Computed values

PBE0-D3(BJ) run on gaseous SiCl(OiPr)3 finished: Si-Cl distance (centre to ligand) = 2.069 Å, Si-O distance (centre to ligand) = 1.613 Å, intrinsic atomic orbital charge on the central Si = 1.66 e, Bader charge on the central Si = 3.21 e
r²SCAN+rVV10//rev-vdW-DF2 run on CH2C(O)CHC(CH2)O + O → CH2C(O)CHC(CH)O + OH reaction with all species adsorbed on Rh(111) (remark: the same calculation in rev-vdW-DF2 missed its lab check; the slab's lower magnetic state isn't used) finished: activation barrier from the separately adsorbed reactants = 1.82 eV